| Compound | Space group | Case | Functional | Remark | Result |
|---|---|---|---|---|---|
| Al2Mg | - | (11-20)-cut slab, approximately 7 Å thick, {110} in cubic notation, with indium replacing the outermost aluminum | PW91 | doubtful | density of states within about 0.2 eV of the Fermi level 0.498 states/eV per atom |
| C4Cr3Nb(100) slab | C2/m | 9.6 Å thick film | GGA-PBE | - | density of states within about 0.2 eV of the Fermi level 0.674 states/eV per atom; spin polarisation near the Fermi level 25.03 %; largest spin moment on one atom 1.498 μB |